Calculations on Zr$_{3}$Ge$_{3}$N$_{8}$ (R3) with GGA-PBE yield a length of lattice vector a of 10.09 angstrom, a c of 6.556 angstrom, a calculated density of 5.199 g/cc, an average nearest-neighbor distance of 1.918 angstrom, a shortest N nearest-neighbour distance of 1.856 angstrom and a longest N–neighbour distance in the first coordination sphere of 2.094 angstrom.

Calculations on Hg2Cd2SeSTe2 (Pmm2) (-2.25% equibiaxial strain in (010), other strain components zero) with GGA-PBEsol yield an energy difference ΔE with respect to the unstrained lattice of 11.45 meV per atom and an average in-plane stress (σ$_{xx}$ + σ$_{yy}$)/2 (tensile > 0) of -2.691 GPa.